With r²SCAN, we obtain for LaIrGaN [P4/nmm] a real part of the dielectric function at 633 nm of 7.3 and an imaginary part of the dielectric constant at a wavelength of 633 nm of 4.7. With r²SCAN, we obtain for La4PdCu3 [Pmm2] (remark: metallic, and in good metals electrons carry most of the heat) a B/G ratio of 5.47, a longitudinal wave velocity of 3.08 km/s, a transverse sound velocity of 1.18 km/s, an average speed of sound of 1.34 km/s, a ΘD of 136 K and an amorphous limit of the lattice thermal conductivity of 0.35 W/(m K). With r²SCAN, we obtain for Ru6Ta5Sb [No. 71] an imaginary part of the interband dielectric function at 3 eV of 27 and an imaginary part of the interband dielectric function at 5 eV of 16. Calculations on Bi2Sc2Ba2P [No. 139] with r2SCAN+rVV10 yield a number of 6p electrons per bismuth atom in filled states of 4.5, an occupied Bi 6p band center relative to the Fermi level of -2.62 eV, a number of 3p electrons per phosphorus atom in filled states of 4.3 and an occupied P 3p band center relative to the Fermi level of -3.63 eV. With r²SCAN, we obtain for Al5Rh4Ru [No. 123] a bare intraband plasma frequency ħω_p of 4.34 eV, a lowest of the three principal unscreened plasma energies of 4.20 eV, a lowest plasmon excitation energy of 20.19 eV, a localised surface plasmon Q factor (−ε1/ε2) for 633 nm light of 0.03, a solar absorptance at zero transmittance of 46 % and a visible transmittance T_vis at a film thickness of 10 nm of 32 %. Calculations on Ta4VMo3 [Pmmm] with r²SCAN yield a free-carrier plasma frequency of 4.92 eV, an rms band velocity at the Fermi level of 4.34 ×10⁵ m/s, a figure of merit ρ0λ of 9.99 ×10⁻¹⁶ Ω m², a min. plasma freq. of 3.91 eV, a maximum Drude plasma frequency of 5.99 eV and a resistivity × MFP along the best axis of 7.26 ×10⁻¹⁶ Ω m². With r²SCAN, we obtain for ZnCu4Rh [No. 12] a G of 58.3 GPa, a Young's modulus of elasticity of 157 GPa, a Poisson's ratio of 0.35, a calculated density of 9.60 g/cm3, a bulk modulus of 170 GPa and a universal anisotropy index A^U of 1.7. Calculations on C7H3NO4Pb [No. 14] with r2SCAN+rVV10 yield an electron effective mass along [010] of 4.5 m_e, an electron effective mass along an axis tilted 25 degrees from [101] of 8.7 m_e and an electron effective mass along an axis tilted 13 degrees from [10−1] of 16 m_e. With HSE06, we obtain for C20H14F2N2 [No. 14] a calculated E_gap of 2.46 eV. With r²SCAN, we obtain for PtLaSi [No. 198] a principal component of the electric field gradient at the lanthanum site of 1.37 ×10²¹ V/m², an asymmetry parameter of the electric field gradient at La of 0.00, a magnitude of CQ(La) of 6.83 MHz, a max. NQR freq. (La) of 1.46 MHz, a principal component of the electric field gradient at the silicon site of 1.01 ×10²¹ V/m² and an asymmetry parameter of the electric field gradient at Si of 0.00. Calculations on Fe2Si [P4/mmm] with r²SCAN yield a d ln M/d ln V of 1.16 and a bulk modulus of 230 GPa. Calculations on Ce6O5N [No. 12] with r²SCAN yield a first-neighbor distance r(Ce–N) of 2.49 Å and a first-neighbor distance r(Ce–O) of 2.50 Å.